Formula, System, Theory, Remark, Result
"SiOCH model surface of methylated a-SiO2 (2.8 Si-CH3/nm², 1.4 OH/nm²)", "reaction O-[C3H9Si]* + Ta(NtBu)(NMe2)3 → O-Ta(NtBu)(NMe2)2* + [C3H9Si]NMe2 (Ta(NtBu)(NMe2)3 = (tert-butylimido)tris(dimethylamido)tantalum) at a full inhibitor layer of (dimethylamino)trimethylsilane (bound by SiMe3(NMe2) + H* → SiC3H9* + C2H7N; 0.7 per nm²), A = 1.45 nm² per cell", HSE06-D3(BJ)//r2SCAN+rVV10, "not checked against measurements; from a constrained structure, not a true saddle; one patch of a glass that a learned potential made; the slab may have a lower form", transition-state energy (relative to the separated reactants) 0.93 eV; activation barrier (from the adsorbed state) 2.02 eV
amorphous hydrogenated silicon carbonitride (a-SiCN:H) containing 39 at.% hydrogen (Si36N22C28H54 model), "reaction Si-H + H2S → Si-SH + H2 of one molecule with one Si-H bond, at one 1.5 Å bond picked for a low product, with the attacked Si bonded to 1 H, 1 N and 2 C, and the leaving H to 1 Si", rev-vdW-DF2 on r2SCAN+rVV10 geometries, "barely checked against measurements; the glass is a bond-switching model; probably about 0.2 eV too low, to judge by coupled cluster on molecules", transition-state energy (relative to the free gas and the empty glass) 1.65 eV; activation barrier (from the molecule's lowest state beside the bond) 2.09 eV
β-Si3N4(0001) terminated with 6.0 NH2 and 6.0 NH groups per nm², "reaction N-H* + ZrCl4 → N-ZrCl3* + HCl (first ligand exchange), A = 1.50 nm² per surface cell", r2SCAN+rVV10, this method missed its lab check on barriers; a higher saddle may lie on the way, transition-state energy (relative to the separated reactants) -0.45 eV; reverse barrier (from an intermediate) 0.65 eV
W(110) (clean surface), "reaction HfCl4 → HfCl3* + Cl* at a full inhibitor layer of hexafluoroacetylacetone (enol) (bound by Hhfac → C5HO2F6* + ½ H2; 2.0 per nm²), A = 1.48 nm² per cell", r2SCAN+rVV10, not checked against measurements; an unconfirmed saddle, "transition-state energy (relative to the separated reactants) -1.56 eV; shift of the transition-state energy by the inhibitor (inhibited less uninhibited surface, each at its best site) 1.46 eV"
Cu(111) (clean surface), "reaction Hf(OtBu)4 → Hf(OtBu)3* + OtBu* (Hf(OtBu)4 = tetrakis(tert-butoxo)hafnium) at a full inhibitor layer of pyridine (bound by pyridine → C5H4N* + ½ H2; 4.7 per nm²), A = 1.48 nm² per cell", optB88-vdW//r2SCAN+rVV10, "not checked against measurements; a surface atom is drawn up, over an unknown barrier; from a constrained structure, not a true saddle", "transition-state energy (relative to the separated reactants) 2.79 eV; activation barrier (from the adsorbed state) 3.96 eV; shift of the transition-state energy by the inhibitor (inhibited less uninhibited surface, each at its best site) 3.55 eV"
Ru(0001) (clean surface), "reaction Ru(chd)(CO)3 → C9H7O3Ru* + H* (by C-H scission; Ru(chd)(CO)3 = tricarbonyl(1,3-cyclohexadiene)ruthenium) at a full inhibitor layer of 3-hexyne (bound by hexyne → C6H9* + ½ H2; 3.2 per nm²), less one molecule per cell,, A = 1.57 nm² per cell", optB88-vdW//r2SCAN+rVV10, not checked against measurements, "transition-state energy (relative to the separated reactants) 0.75 eV; activation barrier (from the adsorbed state) 1.46 eV; shift of the transition-state energy by the inhibitor (inhibited less uninhibited surface, each at its best site) 2.88 eV"
amorphous Al2O3 with 7.2 OH per 100 Å² of surface, "reaction O-[C3H9Si]* + MoCl5 → O-MoCl4* + [C3H9Si]Cl at a full inhibitor layer of (dimethylamino)trimethylsilane (bound by SiMe3(NMe2) + H* → SiC3H9* + C2H7N; 2.7 per nm²), less one molecule per cell,, A = 1.11 nm² per cell", r2SCAN+rVV10, not checked against measurements; one patch of a glass that a learned potential made; the slab has a lower form, transition-state energy (relative to the separated reactants) 0.18 eV; activation barrier (from the adsorbed state) 1.62 eV; reaction energy (from the separated reactants to the adsorbed products) -1.76 eV; reaction energy (from the separated reactants to the separated products) -1.30 eV
amorphous InGaZnO4 with 6.9 OH per 100 Å² of surface, "reaction HfCl4 → HfCl3* + Cl*, A = 1.16 nm² per cell", rev-vdW-DF2//r2SCAN+rVV10, r2SCAN+rVV10 missed its lab check on barriers; a lower path may exist; an unconfirmed saddle; one patch of a glass that a learned potential made; other bonds change too; the slab has a lower form, transition-state energy (relative to the separated reactants) -1.51 eV
clean TiN(100), "reaction MoCl5 → MoCl4* + Cl* at a full inhibitor layer of ethanol (bound by EtOH → C2H5O* + ½ H2; 6.7 per nm²), less one molecule per cell,, A = 1.78 nm² per cell", r2SCAN+rVV10, "not checked against measurements; from a constrained structure, not a true saddle", "transition-state energy (relative to the separated reactants) -2.11 eV; activation barrier (from the adsorbed state) 0.99 eV; shift of the transition-state energy by the inhibitor (inhibited less uninhibited surface, each at its best site) 3.52 eV"
Mo(110) (clean surface), "reaction Ru(EtCp)(dmpd) → C14H19Ru* + H* (by C-H scission; Ru(EtCp)(dmpd) = (2,4-dimethylpentadienyl)(ethylcyclopentadienyl)ruthenium), A = 1.12 nm² per cell", rev-vdW-DF2//r2SCAN+rVV10, r2SCAN+rVV10 missed its lab check on barriers; a lower path may exist, transition-state energy (relative to the separated reactants) -2.81 eV
a-MoO3 surface (4.1 OH nm⁻²) representing the native oxide of molybdenum, "reaction O-[C3H9Si]* + MoO2Cl2 → O-MoOCl2(O[C3H9Si])* at a full inhibitor layer of (dimethylamino)trimethylsilane (bound by SiMe3(NMe2) + H* → SiC3H9* + C2H7N; 2.7 per nm²), A = 1.46 nm² per cell", optB88-vdW//r2SCAN+rVV10, "not checked against measurements; from a constrained structure, not a true saddle; one patch of a glass that a learned potential made", transition-state energy (relative to the separated reactants) 0.46 eV; activation barrier (from the adsorbed state) 0.95 eV
amorphous HfO2 with 6.7 OH per nm², "reaction O-H* + HfCp2Me2 → O-Hf(C5H5)2Me* + CH4 (HfCp2Me2 = bis(cyclopentadienyl)dimethylhafnium) at a full inhibitor layer of acetylacetone (enol) (bound by Hacac + OH* → C5H7O2* + H2O; 3.3 per nm²), 1.19 nm² cell", HSE06-D3(BJ)//r2SCAN+rVV10, "not checked against measurements; a surface atom is drawn up, over an unknown barrier; an unconfirmed saddle; one patch of a glass that a learned potential made", "transition-state energy (relative to the separated reactants) 1.78 eV; activation barrier (from the adsorbed state) 2.47 eV; shift of the transition-state energy by the inhibitor (inhibited less uninhibited surface, each at its best site) 2.25 eV"